Computed values

Q: What does DFT-PBEsol give for Li2MgPb (0001) [P63/mmc] (thickness t = 4.3 Å)?
A: The mean nearest-neighbor separation is 2.769 angstrom, the distance between the top and bottom atomic planes of the slab is 2.729 angstrom and the minimum atomic pair distance r_min is 2.729 angstrom.

Task: estimate the DFT-PBEsol result for the (11-20) surface of In2GaSb3 [P3m1] (9.0 Å film).
Answer: mean nearest-neighbor separation 2.729 angstrom, distance between the top and bottom atomic planes of the slab 7.625 angstrom and minimum atomic pair distance r_min 2.637 angstrom

Q: What does DFT-r2SCAN give for BeZn2SSe2 (11-20) [P3m1] (thickness t = 5.7 Å)?
A: The mean nearest-neighbor separation is 2.240 angstrom, the distance between the top and bottom atomic planes of the slab is 4.354 angstrom and the minimum atomic pair distance r_min is 2.065 angstrom.

Task: estimate the DFT-PBEsol result for the (10-10) surface of delafossite CuScO2 [R-3m] (4.6 Å film).
Answer: mean nearest-neighbor separation 1.877 angstrom, distance between the top and bottom atomic planes of the slab 5.536 angstrom and minimum atomic pair distance r_min 1.797 angstrom

Task: estimate the DFT-PBEsol result for BaSi (001) [Cmcm] (thickness t = 10.2 Å).
Answer: mean nearest-neighbor separation 2.873 angstrom, distance between the top and bottom atomic planes of the slab 8.845 angstrom and minimum atomic pair distance r_min 2.375 angstrom

Task: estimate the DFT-PBEsol result for WGeSi (010) [Cmmm] (thickness t = 12.0 Å).
Answer: mean nearest-neighbor separation 2.585 angstrom, distance between the top and bottom atomic planes of the slab 11.24 angstrom and minimum atomic pair distance r_min 2.425 angstrom

Task: estimate the DFT-PBEsol result for a (100) film of Cu3In2AlO6 (about 14 Å thick (on the ordered crystal's own axes), with S for the outermost O).
Answer: mean nearest-neighbor separation 1.931 angstrom, vertical height h between the lowest and highest atoms 14.67 angstrom and distance from a substituent to the closest unsubstituted atom of the slab 2.110 angstrom

Task: estimate the DFT-PBEsol result for ordered W0.6Mo0.4 (110) [C2/m] (thickness t = 12.6 Å).
Answer: mean nearest-neighbor separation 2.627 angstrom, distance between the top and bottom atomic planes of the slab 11.42 angstrom and minimum atomic pair distance r_min 2.538 angstrom